DFT results

compound  symmetry  system  theory  remark  gallium-69 contact hyperfine constant [MHz]  ⁶⁹Ga anisotropic hyperfine parameter b (A∥ = a + 2b) [MHz]
hexagonal gallium nitride  -  Au interstitial, charge 0, spin 1/2, about C1 symmetry, nucleus: Ga with 2 N at 1.90 to 1.91 Å, 1 Au at 2.29 Å and 3 Ga at 2.50 to 2.72 Å, part of the defect and with the most spin  PBEsol on HSE06 geometries  the isotropic part lacks core polarization  2659  76.9
beta-Ga2O3  C2/m  Ca on Ga's site, charge 0, spin 1/2, on the Ga site with 6 O at a mean 2.00 Å, about C1 symmetry, nucleus: Ga with 6 O at 1.93 to 2.08 Å, 3.51 Å from the atom with the most spin  PBEsol on HSE06 geometries  the isotropic part lacks core polarization  -14.8  0.34